Simulation summary

1. hydrogen-passivated Si(100)-2×1 surface with one hydrogen atom on each dimer atom, etch step Br2(g) → Br (held as an anion, near the surface but with no covalent bond to it) + Br (on a further Si and its neighbour Si), with the surface's Si-Si parted (the first reaction of Br2 near the Si-Si dimer bond of (*Si)2(*SiH)SiBr), 1.18 nm² surface cell: HSE06-D3(BJ)//r2SCAN+rVV10 (remark: its k-points omit Γ, so the gap may be too wide) calculated gap of the thin slab with its surface states (before the step) 2.10 eV, highest occupied level of the slab (before the step, relative to vacuum) -5.71 eV, lowest unoccupied level of the slab (before the step, relative to vacuum) -3.61 eV, calculated gap of the thin slab with its surface states (at the transition state) 1.78 eV, calculated gap of the thin slab with its surface states (with the products adsorbed) 1.65 eV
2. Mo(CH$_2$CHCH$_2$)$_4$* → Mo(CH$_2$CHCH$_2$)$_3$* + CH$_2$CHCH$_2$* on Mo(110) with 2.9 CH$_2$CHCH$_2$/nm² preadsorbed, surface cell area 1.75 nm²: harmonic transition-state theory on RPBE//rev-vdW-DF2 (remark: the layer rearranges into a higher form than its reference, and a lower one may exist; the search may have missed a lower arrangement of the layer; no saddle, and the path may rise further; may be too fast, as any rise to the separated fragments isn't counted; the reactant is unbound in this method, so this means little) log10 of the forward rate constant in s⁻¹ (200 °C) 13.0, log10 of the forward rate constant in s⁻¹ (300 °C) 13.1, log10 of the forward rate constant in s⁻¹ (400 °C) 13.1
3. cubic diamond (C), (As$_{\mathrm{C}}$–Be$_{\mathrm{C}}$) defect complex, lowest-energy configuration for each charge state: DD-r2SCAN relaxation volume (charge +1, Fermi level at the valence band top) 10.8 Å³, relaxation volume (charge +1, Fermi level at the conduction band bottom) 11.7 Å³, slope of the formation energy with tensile biaxial strain in the (001) plane (charge +1, Fermi level at the valence band top) -567 meV/%, slope of the formation energy with tensile strain under uniaxial stress along [110] (charge +1, Fermi level at the valence band top, minimum over orientations) -412 meV/%, slope of the formation energy with tensile strain under uniaxial stress along [110] (charge +1, Fermi level at the valence band top, maximum over orientations) -149 meV/%
4. V_O + S near the interface of a-HfO$_2$ on a-In$_2$O$_3$, 0.6 Å into the a-In$_2$O$_3$ from interface 1: HISS (remark: one site in one model; a metastable level in HSE06; the glass itself may hold the carrier; the passivant doesn't stay bonded at the defect; includes a wider rearrangement of the stack; the same calculation in HSE06 missed its lab check) transition level above valence band of amorphous In2O3 (+6/+4) 2.85 eV
5. reaction Si2H6* → 2 SiH3* on Ru/Si-terminated CsCl-type RuSi(110) precovered with 6.2 CO per nm², surface cell area 0.97 nm²: RPBE//rev-vdW-DF2 reverse activation barrier from the separately adsorbed products 2.18 eV, energy of the transition state relative to the gas-phase reactant 1.60 eV, energy of the transition state less that on the clean surface, both relative to the gas 2.44 eV
6. wurtzite AlN (P63mc), Hf on Al's site next to interstitial N, charge 0, Cs symmetry, local vibrational mode: the only one: HSE06 at r2SCAN's lattice harmonic wavenumber 1155 cm-1
7. RhH(PF$_3$)$_4$* → RhH(PF$_3$)$_3$* + PF$_3$* on Rh(111) with 1.9 PF$_3$/nm² preadsorbed, surface cell area 1.57 nm²: r2SCAN+rVV10//rev-vdW-DF2 (remark: the same calculation in rev-vdW-DF2 missed its lab check on clean surfaces' barriers; the slab's lower magnetic state isn't used; it binds differently on the clean surface; the clean surface's value is doubtful) energy of the transition state less that on the clean surface, both relative to the gas -0.75 eV
8. monoclinic Ga$_2$O$_3$, point defect As$_{\mathrm{Ga}}$, Ga site with 4 O ligands, mean bond length 1.84 Å, net spin moment 0 μB when the charge is +2 and 1 μB when it is +1: HSE (remark: one charge is never the lowest (negative U); the host also self-traps holes; from an extrapolated curve; such barriers missed their lab check, and real ones can be far lower) Marcus capture barrier (hole capture at charge +1) 0.37 eV
9. hydroxylated α-quartz SiO$_2$(10$\bar{1}$0) with 7.6 vicinal silanols nm⁻², etch step (*O)SiF3 + HF(g) + H2O(g) → *OH + H2O(g) + SiF4(g) (HF breaking the last Si-O back bond, with H2O as the proton's relay; once the site has reacted with 2 HF), 1.31 nm² surface cell: r2SCAN+rVV10 calculated gap of the thin slab with its surface states (before the step) 6.17 eV, calculated gap of the thin slab with its surface states (after the step, with any gaseous product gone) 6.32 eV
10. CH3CHOH adsorbed on Ir(111) precovered with 1.9 (Cp) per nm², 1.61 nm² cell: rev-vdW-DF2 (remark: this method missed its lab check on clean surfaces; the layer has a lower arrangement that the search missed) formation energy (against CH4(g), H2O(g) and H2(g)) 1.29 eV
11. zinc-blende GaAs (F-43m), Mo migration by the interstitial mechanism, path: the lowest for long-range travel, charge +2: GGA-PBEsol (remark: a change of spin could lower the barrier; the same calculation in r2SCAN missed its lab check) lowest principal value of the saddle's elastic dipole less the ground state's orientation average (positive if it expands the crystal) 4.7 eV, middle principal value of the saddle's elastic dipole less the ground state's orientation average (positive if it expands the crystal) 7.0 eV, highest principal value of the saddle's elastic dipole less the ground state's orientation average (positive if it expands the crystal) 8.8 eV
12. SiH2Cl2 adsorbed on Si-terminated IrSi(011) (axes b < a < c) precovered with 8.9 Cl per nm², 1.57 nm² cell: RPBE//rev-vdW-DF2 (remark: the same calculation in rev-vdW-DF2 missed its lab check on clean surfaces; an adsorbed state may be short-lived) change in adsorption energy from the clean surface (positive if weaker) 0.02 eV